Crystal  Symmetry  Case  Functional  Remark  Shortest C-O distance [Å]
ruthenium oxide (RuO2)  P42/mnm, #136  C_i center, secondary low-energy site, 3-fold O coordination of C, distorted Ru sublattice, 1.12 Å off the nearest ideal Ru site  DFT-r2SCAN  run without spin, though r2SCAN would give the crystal moments  1.29